Simulation summary

compound & symmetry & system & theory & remark & result \\
\hline
bare (110) face of GaAs & - & F atom (in F5W; bonded to W; F-W 1.87 Å) of the adsorbed product of the step WF6 → WF5* + F*, coverage 0.74 per nm² & PBEsol ΔSCF on r²SCAN+rVV10 geometries & its lab check passed, but had no case like this; the product may have lower forms; less sure, as electrons probably drifted into a level that the hole pulls down & BE(F 1s) relative to E$_{vac}$ of the surface prior to adsorption (single-line experimental calibration) 689.37 eV \\
Si(110) with a single fluorine atom chemisorbed on each first-layer silicon atom & - & etch step (*Si)(*SiF)2SiF + Cl(g) → (*Si)(*SiF)SiClF + *SiF• (Cl• breaking the Si-Si chain bond), 1.25 nm² cell & r²SCAN+rVV10 & other bonds change too; without the halogen atom's spin-orbit coupling & zero-point energy difference, product minus isolated reactants 0.07 eV \\
amorphous ternary oxide containing indium and gallium in a mole ratio of 1 to 5 & - & O atom (bonded to 2 In and 1 Ga; 3.02 Å from the defect) at an O vacancy holding one H (charge +1; as H on metal; the missing O was bonded to 3 Ga; nearest metals Ga at 1.7 Å, Ga at 2.1 Å, Ga at 2.2 Å, Ga at 3.4 Å and Ga at 3.6 Å) & HSE06 on r²SCAN geometries & such values missed their lab check; a learned potential made the glass; the structure isn't a minimum in HSE06; the sign means little, as η is near 1 & NQCC C_Q for ¹⁷O 4.86 MHz \\
HfS$_2$-supported PtSSe layer (Se-Pt-S upward) in AbC AcB registry & - & sites lettered from the bottom, anions in capitals, strained to a common lattice & LDA & not checked against measurements & valence band maximum with respect to the top-surface vacuum level -6.511 eV; conduction band minimum relative to the top vacuum level -6.103 eV \\
gas-phase abstraction reaction (EtCp)Rh(CO)2 + CH$_3$ → Rh(cyclo[C(CHCH$_3$)CHCHCHCH])(CO)$_2$ + CH$_4$ & - & - & PBE0-D3(BJ)//ωB97X-D3(BJ) & the same calculation in ωB97M-V missed its lab check on transition metals' reaction enthalpies & ΔH$_{rxn}$ at 298 K -76.1 kJ mol⁻¹ \\
HNMe2 adsorbed on Cu(100), with half a layer of Cl in fourfold hollows (c(2×2)) & - & coverage 0.99 per nm², intact & r²SCAN+rVV10 & - & minimum nonbonded H(ads)···Cl(surf) distance 2.89 Å \\
H abstraction from adsorbed AlH2Cp, giving adsorbed AlHCp and adsorbed H, on Al/Ru-terminated RuAl(110) & - & - & harmonic transition-state theory on RPBE//rev-vdW-DF2 & an adsorbate's ring lies on the surface, and has nearly left its metal & log10(k$_1$/s⁻¹), forward step, T = 200 °C 11.7; log10(k$_1$/s⁻¹), forward step, T = 300 °C 12.0; log10(k$_1$/s⁻¹), forward step, T = 400 °C 12.2 \\
alpha-quartz SiO2 & P3221 & Mg on Si's site next to S on O's site, charge -1, spin 1/2, about C1 symmetry, nucleus: Mg with 3 O at 1.83 to 1.89 Å and 1 S at 2.53 Å, part of the defect, 2.53 Å from the atom with the most spin & DD-PBE0 on HSE06 geometries & the isotropic part lacks core polarization & isotropic part of the ²⁵Mg hyperfine tensor 1.23 MHz; ²⁵Mg axial hyperfine parameter b (A∥ = a + 2b) -0.12 MHz \\
transfer of one hydrogen atom from H$_2$O* to the surface, leaving OH*, on Ir(211) initially covered with 1.6 EtCp groups/nm² & - & 1.82 nm² cell & RPBE//rev-vdW-DF2 & any barrier to entering the layer is left out & energy of the activated complex relative to the reactant in the gas phase 0.34 eV \\
hybrid organosilica glass (SiCOH) with CH$_2$ substituted for one in four bridging oxygens (simulation cell Si$_{32}$C$_{16}$O$_{48}$H$_{32}$) & - & one HF molecule, at one cell's bottleneck, in a ring of 11 Si, 5 C and 6 O atoms, centred 1.52 Å from the nearest atom of the undisturbed glass, closest contact F to H 2.17 Å & PBE0-D3(BJ) on r²SCAN+rVV10 geometries & not checked against measurements; the glass is a bond-switching model & gas permeation barrier, taken as the maximum insertion energy along the easiest path through the glass with respect to the free gas -0.06 eV; bottleneck energy of the easiest diffusion path through the glass, relative to the most stable site 0.46 eV \\
aqueous Si-Si bond oxidation reaction SiH(SiH$_3$)$_2$-SiH$_3$ + H$_2$O$_2$ (cluster model of silicon) & - & 1 further explicit water, etchant at 1 mol/L, multistep oxidation & r²SCAN-D4/SMD//B3LYP-D4 & this method missed its lab check & largest free energy barrier at 25 °C measured from the reactants or any preceding minimum 136.5 kJ mol⁻¹; log10 of the reaction rate per bond in 1/s from the Eyring equation at 25 °C with 1 M etchant -11.1 \\
hydroxylated monoclinic ZrO2(-111), with 2.3 terminal OH, 2.3 bridging OH and 2.3 H2O per nm² & - & reaction O-H* + Si2Cl6 → O-Si(SiCl3)Cl2* + HCl (first ligand exchange; SiCl3 = trichlorosilyl), 1.33 nm² cell & r²SCAN+rVV10 & other bonds change too; the saddle covers only a later part of the step; charges from the smooth valence density & net Bader charge of the reacting O at the TS -1.50 e; net Bader charge of the reacting H at the TS 0.44 e; net Bader charge of the reacting Si at the TS 2.42 e; net Bader charge of the reacting Cl at the TS -0.47 e \\
O migration toward the Co/Si-terminated (110) face of CoSi$_2$ from just beneath it & - & 1.2 O atoms/nm², from its most stable site up to 2.15 Å deep to that on the surface & BEEF-vdW on rescaled rev-vdW-DF2 geometries & not checked against measurements; a lower route may have been missed & E$_a$ (overall, without ZPE) 0.70 eV \\
molybdenum & Im-3m, #229 & Ti_Mo + B_i defect complex, 108-site supercell, 3.50 Å apart, sharing 2 host neighbours, B beside 6 Mo & r2SCAN & - & change in relaxation volume upon pair formation 0.1 Å^3; maximum host-atom displacement 0.42 Å; QTAIM atomic charge q(Ti) 1.21 e; d$_{min}$(Ti-Mo) 2.75 Å; displacement of Ti from the ideal lattice site 0.02 Å; QTAIM atomic charge q(B) -1.01 e \\
am-In$_2$O$_3$ & - & O atom (neighbours In at 2.13 Å (which has 5 O), In at 2.13 Å (5 O), In at 2.26 Å (6 O), In at 2.27 Å (6 O)), defect-free, quenched sample 5 & HSE06 ΔSCF on r²SCAN geometries & not checked against measurements; a learned potential made the glass & E$_B$(O 1s) − ⟨E$_B$(O 1s, defect-free film)⟩ 0.57 eV \\
interstitial H near the interface of SiO2 on Si0.5Ge0.5(001) strained to Si & - & 5.4 Å into the amorphous SiO2 from interface 1, bonded to 1 O at charge +1, bonded to 1 Si at charge -1 & HISS & one site in one model; a metastable level in HSE06; its depth differs with its charge; the same calculation in HSE06 missed its lab check & 0/-1 trap level above the Si$_{0.5}$Ge$_{0.5}$ valence band edge 0.17 eV \\